amorphous In-Ga-Zn-O (In:Ga:Zn = 5:1:6), O atom (bonded to 1 In, 1 Ga and 2 Zn; 2.30 Å from the defect) at interstitial H (charge -1; as a hydroxyl; nearest metals Zn at 2.4 Å, Zn at 2.4 Å, Zn at 2.4 Å, Ga at 2.6 Å and In at 2.7 Å) by r2SCAN meta-GGA (remark: such values missed their lab check; a learned potential made the glass; it may ionize in a larger cell; metals trap two of the electrons, and in HSE06 such forms are almost never as stable as charge +1; includes a lasting rearrangement of the glass) -> ¹⁷O quadrupole coupling constant (C_Q) -2.10 MHz, electric field gradient asymmetry parameter 0.22
amorphous In-Ga-Zn-O (In:Ga:Zn = 2:1:2), O atom (bonded to 1 In and 2 Ga; 3.81 Å from the defect) at interstitial H (charge +1; as a hydroxyl; nearest metals Ga at 2.5 Å, Ga at 2.5 Å, Zn at 2.6 Å, In at 2.7 Å and In at 2.7 Å) by HSE06 on r²SCAN geometries (remark: such values missed their lab check; a learned potential made the glass; includes a lasting rearrangement of the glass) -> ¹⁷O quadrupole coupling constant (C_Q) 4.82 MHz
amorphous In-Ga-Zn oxide (In:Ga:Zn = 1:1:4), O atom (bonded to 1 Ga and 2 Zn; to 1 Ga and 3 Zn without the defect; 3.36 Å from the defect) at an O vacancy holding one H (charge -1; as H on metal; the missing O was bonded to 1 In and 3 Zn; nearest metals Zn at 1.7 Å, Zn at 1.9 Å, Zn at 2.0 Å, In at 2.4 Å and Zn at 3.6 Å) by r2SCAN meta-GGA (remark: such values missed their lab check; a learned potential made the glass; it may ionize in a larger cell; metals trap two of the electrons, and in HSE06 such forms are almost never as stable as charge +1; includes a lasting rearrangement of the glass) -> ¹⁷O quadrupole coupling constant (C_Q) 4.59 MHz, electric field gradient asymmetry parameter 0.40
amorphous In-Ga-Zn-O (In:Ga:Zn = 3:2:1), O atom (bonded to 2 In and 1 Ga; 3.57 Å from the defect) at an O vacancy holding one H (charge -1; as H on metal; the missing O was bonded to 2 In, 1 Ga and 1 Zn; nearest metals Ga at 1.6 Å, In at 2.1 Å, In at 2.2 Å, Zn at 2.9 Å and Zn at 3.0 Å) by r2SCAN meta-GGA (remark: such values missed their lab check; a learned potential made the glass; it may ionize in a larger cell; metals trap two of the electrons, and in HSE06 such forms are almost never as stable as charge +1) -> ¹⁷O quadrupole coupling constant (C_Q) 5.58 MHz, electric field gradient asymmetry parameter 0.60
amorphous In-Ga-Zn oxide (In:Ga:Zn = 1:3:2), O atom (bonded to 1 In, 1 Ga and 1 Zn at 1.92 to 2.05 Å), defect-free, quenched sample 8 by LAK on r²SCAN geometries (remark: such values missed their lab check; a learned potential made the glass) -> ¹⁷O quadrupole coupling constant (C_Q) 3.32 MHz
amorphous Ga-Zn oxide (Ga:Zn = 1:2), O atom (bonded to 1 Ga and 3 Zn at 1.87 to 2.14 Å), defect-free, quenched sample 5 by LAK on r²SCAN geometries (remark: such values missed their lab check; a learned potential made the glass) -> ¹⁷O quadrupole coupling constant (C_Q) 2.20 MHz
amorphous In-Ga-Zn-O (In:Ga:Zn = 4:1:1), O atom (bonded to 4 In at 2.23 to 2.31 Å), quenched structure 7, no defects by r²SCAN with semicore states (remark: such values missed their lab check; a learned potential made the glass) -> ¹⁷O quadrupole coupling constant (C_Q) -1.97 MHz
amorphous In-Ga-Zn oxide (In:Ga:Zn = 2:1:3), O atom (bonded to 1 In, 1 Ga and 2 Zn; 3.90 Å from the defect) at interstitial H (charge +1; as a hydroxyl; nearest metals Zn at 2.6 Å, Ga at 2.8 Å, In at 2.8 Å, In at 2.8 Å and Ga at 2.9 Å) by HSE06 on r²SCAN geometries (remark: such values missed their lab check; a learned potential made the glass; includes a lasting rearrangement of the glass) -> ¹⁷O quadrupole coupling constant (C_Q) 1.91 MHz
a-In$_{2}$O$_{3}$, O atom (bonded to 4 In at 2.11 to 2.33 Å), quenched structure 6, no defects by r²SCAN with semicore states (remark: such values missed their lab check; a learned potential made the glass) -> ¹⁷O quadrupole coupling constant (C_Q) 1.73 MHz
amorphous In-Ga-Zn oxide (In:Ga:Zn = 10:1:1), O atom (bonded to 4 In; 3.78 Å from the defect) at an O vacancy holding one H (charge -1; as H on metal; the missing O was bonded to 3 In; nearest metals In at 1.8 Å, In at 2.2 Å, In at 2.2 Å, In at 2.9 Å and In at 3.6 Å) by LAK on r²SCAN geometries (remark: such values missed their lab check; a learned potential made the glass; it may ionize in a larger cell; metals trap two of the electrons, and in HSE06 such forms are almost never as stable as charge +1) -> ¹⁷O quadrupole coupling constant (C_Q) 2.19 MHz
In-Ga-O in the amorphous phase (In:Ga at. ratio 1:5), O atom (bonded to 2 In and 1 Ga; 2.75 Å from the defect) at an O vacancy (charge 0; the missing O was bonded to 3 Ga; nearest metals Ga at 1.5 Å, Ga at 2.0 Å, Ga at 2.1 Å, In at 3.5 Å and Ga at 3.7 Å) by LAK on r²SCAN geometries (remark: such values missed their lab check; a learned potential made the glass) -> ¹⁷O quadrupole coupling constant (C_Q) 5.05 MHz
In-Ga-O in the amorphous phase (In:Ga at. ratio 1:1), O atom (bonded to 3 In; 3.19 Å from the defect) at an O vacancy with one H 2.6 Å away (charge -1; as H on metal; the missing O was bonded to 2 In and 1 Ga; the metals nearest to the vacant site are Ga at 1.6 Å, In at 1.9 Å, In at 2.0 Å, Ga at 3.6 Å and In at 3.7 Å) by r2SCAN meta-GGA (remark: such values missed their lab check; a learned potential made the glass; metals trap two of the electrons, and in HSE06 such forms are almost never as stable as charge +1) -> ¹⁷O quadrupole coupling constant (C_Q) 6.10 MHz, electric field gradient asymmetry parameter 0.46
amorphous In-Ga-Zn-O (In:Ga:Zn = 1:3:6), O atom (bonded to 2 Ga and 2 Zn; 3.36 Å from the defect) at an O vacancy (charge +2; the missing O was bonded to 1 Ga and 3 Zn; nearest metals Zn at 2.0 Å, Zn at 2.0 Å, Ga at 2.2 Å, Zn at 2.8 Å and Ga at 3.0 Å) by r2SCAN meta-GGA (remark: such values missed their lab check; a learned potential made the glass; includes a lasting rearrangement of the glass) -> ¹⁷O quadrupole coupling constant (C_Q) -2.71 MHz, electric field gradient asymmetry parameter 0.78
low-density amorphous InGaZnO$_{4}$ (4.75 g/cm³), O atom (bonded to 1 In, 1 Ga and 1 Zn; 3.04 Å from the defect) at an O vacancy holding one H (charge -1; as H on metal; the missing O was bonded to 2 In, 1 Ga and 1 Zn; nearest metals In at 1.7 Å, Ga at 2.0 Å, In at 2.4 Å, Zn at 2.7 Å and Zn at 3.4 Å) by HSE06 on r²SCAN geometries (remark: such values missed their lab check; a learned potential made the glass; it may ionize in a larger cell; metals trap two of the electrons, and in HSE06 such forms are almost never as stable as charge +1) -> ¹⁷O quadrupole coupling constant (C_Q) 5.96 MHz
amorphous Ga-Zn oxide (Ga:Zn = 1:1), O atom (bonded to 2 Ga and 2 Zn; 2.84 Å from the defect) at an O vacancy (charge 0; the missing O was bonded to 1 Ga and 2 Zn; nearest metals Ga at 1.5 Å, Zn at 1.6 Å, Zn at 1.8 Å, Zn at 2.9 Å and Zn at 3.8 Å) by LAK on r²SCAN geometries (remark: such values missed their lab check; a learned potential made the glass) -> ¹⁷O quadrupole coupling constant (C_Q) 2.88 MHz
a-Ga$_{2}$O$_{3}$, O atom (bonded to 3 Ga at 1.86 to 1.93 Å) (the lower in coupling of 2 such), quenched structure 6, no defects by r²SCAN with semicore states (remark: such values missed their lab check; a learned potential made the glass) -> ¹⁷O quadrupole coupling constant (C_Q) 5.46 MHz
In-Zn-O in the amorphous phase (In:Zn at. ratio 1:2), O atom (bonded to 2 In and 2 Zn at 1.94 to 2.20 Å), quenched structure 6, no defects by LAK on r²SCAN geometries (remark: such values missed their lab check; a learned potential made the glass) -> ¹⁷O quadrupole coupling constant (C_Q) -1.87 MHz
amorphous In-Ga oxide (In:Ga = 2:1), O atom (bonded to 1 In and 2 Ga; 2.53 Å from the defect) at an O vacancy (charge +2; the missing O was bonded to 3 In and 1 Ga; nearest metals Ga at 1.8 Å, In at 2.1 Å, In at 2.1 Å, In at 2.6 Å and Ga at 3.8 Å) by LAK on r²SCAN geometries (remark: such values missed their lab check; a learned potential made the glass; includes a lasting rearrangement of the glass) -> ¹⁷O quadrupole coupling constant (C_Q) 3.56 MHz
In-Zn-O in the amorphous phase (In:Zn at. ratio 1:5), O atom (bonded to 1 In and 3 Zn; 3.76 Å from the defect) at interstitial H (charge -1; as a hydroxyl; nearest metals Zn at 2.4 Å, Zn at 2.4 Å, Zn at 2.5 Å, Zn at 2.6 Å and Zn at 2.6 Å) by HSE06 on r²SCAN geometries (remark: such values missed their lab check; a learned potential made the glass; it may ionize in a larger cell; metals trap two of the electrons, and in HSE06 such forms are almost never as stable as charge +1; includes a lasting rearrangement of the glass) -> ¹⁷O quadrupole coupling constant (C_Q) -3.08 MHz
In-Zn-O in the amorphous phase (In:Zn at. ratio 1:1), O atom (bonded to 4 In; 2.63 Å from the defect) at an O vacancy holding two H (charge 0; as two H on metals; the missing O was bonded to 3 In and 1 Zn; nearest metals Zn at 1.9 Å, In at 2.1 Å, In at 2.2 Å, In at 2.8 Å and In at 3.0 Å) by r2SCAN meta-GGA (remark: such values missed their lab check; a learned potential made the glass) -> ¹⁷O quadrupole coupling constant (C_Q) 2.62 MHz, electric field gradient asymmetry parameter 0.86
In-Ga-O in the amorphous phase (In:Ga at. ratio 1:2), O atom (bonded to 1 In and 2 Ga; 3.49 Å from the defect) at an O vacancy (charge +2; the missing O was bonded to 1 In and 3 Ga; nearest metals Ga at 1.8 Å, Ga at 2.3 Å, In at 2.8 Å, Ga at 3.2 Å and Ga at 3.5 Å) by HSE06 on r²SCAN geometries (remark: such values missed their lab check; a learned potential made the glass) -> ¹⁷O quadrupole coupling constant (C_Q) 4.38 MHz
Ga-Zn-O in the amorphous phase (Ga:Zn at. ratio 2:1), O atom (bonded to 2 Ga and 2 Zn; 3.77 Å from the defect) at an O vacancy (charge +2; the missing O was bonded to 2 Ga and 1 Zn; nearest metals Zn at 1.9 Å, Ga at 1.9 Å, Ga at 3.0 Å, Zn at 3.3 Å and Ga at 3.5 Å) by r2SCAN meta-GGA (remark: such values missed their lab check; a learned potential made the glass) -> ¹⁷O quadrupole coupling constant (C_Q) -2.34 MHz, electric field gradient asymmetry parameter 0.75
amorphous In-Ga-Zn-O (In:Ga:Zn = 1:4:1), O atom (bonded to 1 In, 1 Ga and 1 Zn; 3.40 Å from the defect) at an O vacancy (charge 0; the missing O was bonded to 1 In and 2 Ga; nearest metals Ga at 1.3 Å, In at 1.9 Å, Ga at 2.0 Å, Zn at 3.3 Å and Ga at 3.4 Å) by LAK on r²SCAN geometries (remark: such values missed their lab check; a learned potential made the glass) -> ¹⁷O quadrupole coupling constant (C_Q) 4.86 MHz
In-Zn-O in the amorphous phase (In:Zn at. ratio 5:1), O atom (bonded to 3 In and 1 Zn; 3.93 Å from the defect) at interstitial H (charge -1; as a hydroxyl; nearest metals Zn at 2.4 Å, In at 2.6 Å, In at 2.6 Å, In at 2.7 Å and In at 2.9 Å) by HSE06 on r²SCAN geometries (remark: such values missed their lab check; a learned potential made the glass; metals trap two of the electrons, and in HSE06 such forms are almost never as stable as charge +1; includes a lasting rearrangement of the glass) -> ¹⁷O quadrupole coupling constant (C_Q) -2.22 MHz